Q: What does MS2 give for BeMgCsCl5 (P1) (remark: doubtful: it includes the strain energy of another functional's geometry)?
A: The E_form is -1.86 eV atom⁻¹.

Q: What does GGA-PBEsol give for NaRb2AsBr2Cl4 (I4/mmm)?
A: The E_form is -1.44 eV atom⁻¹.

Task: estimate the AM05 result for Pt4Pd6LiCu (I4/mmm) (remark: doubtful: it includes the strain energy of another functional's geometry).
Answer: E_form -0.08 eV atom⁻¹

Q: What does SCAN give for Zn2LaMgGe2 (P-3m1) (remark: doubtful: it includes the strain energy of another functional's geometry)?
A: The E_form is -0.49 eV atom⁻¹.

Q: What does LDA give for SnHfTa2Se8 (C2/m) (remark: doubtful: it includes the strain energy of another functional's geometry)?
A: The E_form is -0.76 eV atom⁻¹.

Q: What does rSCAN give for Ag2Y3Sc (P4/mmm)?
A: The E_form is -0.20 eV atom⁻¹.

Q: What does r2SCAN+D3(BJ) give for MgTiTeO6 (P312)?
A: The E_form is -2.29 eV atom⁻¹.

Task: estimate the BLYP result for PtPbBaO3 (C2/m) (remark: doubtful: it includes the strain energy of another functional's geometry).
Answer: E_form -1.57 eV atom⁻¹

Q: What does LDA give for ScInGe2O7 (C2) (remark: doubtful: it includes the strain energy of another functional's geometry)?
A: The E_form is -2.38 eV atom⁻¹.

Task: estimate the r²SCAN result for Al2GaAuCa (I4mm).
Answer: E_form -0.62 eV atom⁻¹

Task: estimate the SG4 result for ordered ZnS0.4Se0.4Te0.2 (R3m).
Answer: E_form -0.58 eV atom⁻¹

Task: estimate the RPA@r2SCAN result for AlAuTi (F-43m).
Answer: E_form -0.42 eV atom⁻¹

Q: What does r²SCAN give for CaAg4P2 (Cmmm)?
A: The E_form is -0.35 eV atom⁻¹.

Q: What does AM05 give for Al4Ni2IrRh (Pmm2)?
A: The E_form is -0.83 eV atom⁻¹.

Task: estimate the GGA-PBEsol result for ordered Sr0.75Ca0.25H2 (I4/mmm).
Answer: E_form -0.55 eV atom⁻¹

Q: What does BLYP give for SrAuZn2Ga (I4mm) (remark: doubtful: it includes the strain energy of another functional's geometry)?
A: The E_form is -0.49 eV atom⁻¹.